{"formula": "rhombohedral Mg4ZnSe2Te3", "sg": "No. 160", "xc": "PBEsol", "formation energy [eV per atom]": -0.83}
{"formula": "trigonal MoGeC2", "sg": "No. 156", "xc": "vdW-DF-C09", "remark": "doubtful: it includes the strain energy of another functional's geometry", "formation energy [eV per atom]": 0.52}
{"formula": "rhombohedral SnSi3Ge4", "sg": "No. 160", "xc": "mBEEF", "remark": "doubtful: it includes the strain energy of another functional's geometry", "formation energy [eV per atom]": 0.08}
{"formula": "orthorhombic Ti3VRh2Pt2", "sg": "No. 69", "xc": "PBEsol", "remark": "not the ground state; doubtful", "formation energy [eV per atom]": -0.74}
{"formula": "rhombohedral SrSb2HfO6", "sg": "No. 146", "xc": "BLYP", "remark": "doubtful: it includes the strain energy of another functional's geometry", "formation energy [eV per atom]": -2.30}
{"formula": "hexagonal Ni2Sn3", "sg": "No. 194", "xc": "r2SCAN", "formation energy [eV per atom]": -0.17}
{"formula": "tetragonal Ba2Sr2InGa3Al4", "sg": "No. 107", "xc": "PBEsol+D3", "formation energy [eV per atom]": -0.41}
{"formula": "tetragonal La2Pd2PSbO2", "sg": "No. 99", "xc": "HSE06", "formation energy [eV per atom]": -2.01}